Crystal; Space group; System; Theory; Typical distance from Hf to the nearest Hf [Å]; Typical distance from Hf to the nearest Sc [Å]; Typical distance from Hf to the nearest Al [Å]; Typical distance from Sc to the nearest Sc [Å]; Typical distance from Sc to the nearest Al [Å]; Typical distance from Al to the nearest Al [Å]
Al3Sc (scandium trialuminide); Pm-3m; hafnium atoms randomly occupying scandium lattice sites, 12% of Sc sites, equivalent to 2.9 per 100 total lattice sites; GGA-PBEsol; 5.12; 4.06; 2.87; 4.07; 2.87; 2.88